Simulation summary

| formula | symmetry | system | method | remark | substitution energy [eV] |
|---|---|---|---|---|---|
| trigonal In₂GaN₃ | P3m1 | Cd_In (site 4 of 4), site fraction 1/12 | GGA-PBEsol | doubtful | 2.18 |
| ordered W₀.₅Mo₀.₅Te₂ | - | Sb_Mo in a sheet, site fraction 1/6 | GGA-PBE | - | 2.46 |
| trigonal InGa₅N₆ | P3m1 | As_N (site 1 of 6), site fraction 1/18 | GGA-PBE | - | 2.14 |
| NaFeO2 | P41212 | Ni substituting for Fe, 1 in 8 | BLYP | doubtful: it includes the strain energy of another functional's geometry | 2.15 |
| orthorhombic RuB₂ | - | Co_Ru, site fraction 1/8 | LDA | doubtful: it includes the strain energy of another functional's geometry | 0.62 |
| monoclinic ordered Cd₀.₅Hg₀.₅S₀.₅Te₀.₅ | P2 | P_Te (next to 2 Cd and 2 Hg), site fraction 1/6 | MACE-MPA-0 (machine-learned potential) | - | 0.96 |
| Mg3Zn3S5Se | P3m1 | Au substituting for Zn (site 3 of 3), 1 in 9 | PET-MAD-S 1.6+D3(BJ) (machine-learned potential) | - | 2.84 |
| monoclinic AuAg₃Cu₈Sn₄ | Cm | Pt_Ag (next to 1 Ag, 7 Cu and 4 Sn), site fraction 1/6 | PET-OMat-S (machine-learned potential) | - | -0.88 |
| WSSe | P3m1 | As substituting for S (site 3 of 4), 1 in 12 | PBE+D3(BJ) | - | 2.00 |
| cubic HfSiO₄ | F4̄3m | Ga_Si, site fraction 1/4 | SevenNet-0 (machine-learned potential) | - | 4.88 |
| trigonal Cu₂ScAlO₄ | P3̄m1 | F_O (next to 1 Cu), site fraction 1/16 | GGA-PBE | doubtful: it includes the strain energy of another functional's geometry | 1.53 |
| rhombohedral PbMgSeTe | R3m | Al_Pb, site fraction 1/7 | r²SCAN | - | 1.17 |
| orthorhombic MgAg₂ | Immm | Li_Mg, site fraction 1/9 | MACE-MPA-0 (machine-learned potential) | - | 0.07 |
| trigonal ordered Ge₀.₇₅Si₀.₂₅ | P3m1 | As_Si (site 2 of 2), site fraction 1/8 | GGA-PBEsol | - | 0.27 |
| Pb6SeTe5 | P-1 | As substituting for Te (site 2 of 3), 1 in 10 | GGA-PBEsol | doubtful: it includes the strain energy of another functional's geometry | 1.14 |
| rhombohedral Al₂NP | R3m | In_Al (4-fold site), site fraction 1/14 | PET-OMAD-S (machine-learned potential) | doubtful: it includes the strain energy of another functional's geometry | 2.04 |
| fluorite-type SrCl2 | Fm-3m | Lu substituting for Sr, 1 in 16 | PET-OMat-S (machine-learned potential) | - | 1.42 |
| HfPtSe4 | P-3m1 | La substituting for Pt, 1 in 4 | rev-vdW-DF2 | doubtful: it includes the strain energy of another functional's geometry | -2.05 |
| rocksalt TaC | - | B_C, site fraction 1/16 | r²SCAN | doubtful | 0.16 |
| trigonal GeSi₃C₃Sn | P3m1 | Ga_Ge, site fraction 1/4 | LDA | - | -0.23 |
| orthorhombic Mg₃B₂O₆ | Pnnm | Ca_Mg (site 2 of 2), site fraction 1/12 | GGA-PBEsol | - | -0.15 |
| rhombohedral ordered In₀.₈Ga₀.₂As | R3m | Se_As (site 3 of 5), site fraction 1/20 | GGA-PBEsol | doubtful | -0.09 |
| trigonal Hf₃TaSe₇Te | P3m1 | Re_Ta, site fraction 1/4 | r²SCAN | doubtful: it includes the strain energy of another functional's geometry | 1.36 |
| orthorhombic SbSBr | Pnma | Cl_S, site fraction 1/8 | PBE+D3(BJ) | - | 0.54 |
| SnGeO4 | Pmn21 | Al substituting for Ge, 1 in 4 | PET-OMat-S (machine-learned potential) | - | -1.87 |
| tetragonal Ga₂AlSb₃ | I4̄m2 | Si_Ga, doped at 1 in 10, biaxially strained by -1% in the (001) plane | GGA-PBEsol | doubtful | 1.07 |
| monoclinic La₂O₃ | C2/m | N_O (12-fold site), doped at 1 in 15, biaxially strained by -4.5% in the (112̄0) plane | SevenNet-0 (machine-learned potential) | - | 5.03 |
| HfZr3O8 | Pmm2 | N substituting for O (site 6 of 6), 1 in 16 | LDA | - | 5.82 |
| rhombohedral SrAg₄Sb₂ | R3̄m | Bi_Sb, site fraction 1/8 | PET-MAD-S 1.6 (machine-learned potential) | - | 0.37 |
| monoclinic Ga₂Al₂As₃Bi | Pm | S_As (site 2 of 3), site fraction 1/12 | GGA-PBEsol | doubtful | -0.25 |
| trigonal ordered W₀.₅Mo₀.₅S₁.₅Se₀.₅ | P3m1 | Cr_W, site fraction 1/4 | rev-vdW-DF2 | doubtful | 0.63 |
| Heusler VMn₂Al | - | Ge_Al, site fraction 1/8 | GGA-PBE | doubtful | 0.11 |